Simulation summary

As measured, FeSi (phase not stated) has a saturation moment per atom of 0.1 μB (5 K, disordered alloy, per Fe atom, magnetisation measurements).
Task: estimate the r2SCAN result for FeSi (iron silicide) (Pnma).
Answer: magnetic moment per atom 0.00 μ_B/atom

Q: What does r²SCAN+U give for LaWO3 (lanthanum tungsten oxide) (Pnma)?
A: The computed band gap is 2.54 eV.